Computed values

Crystal  Space group  Case  Method  Result
Zn3CdSSe2Te  P1  +0.8% uniaxial strain along [001]  r2SCAN meta-GGA  longest center-to-vertex distance in the Zn coordination polyhedron 2.619 Å; ⟨ε_⊥⟩ -0.240 %
Mg₂Zn₂S₃Te  Amm2, no. 38  -  r2SCAN meta-GGA  longest center-to-vertex distance in the Zn coordination polyhedron 2.587 Å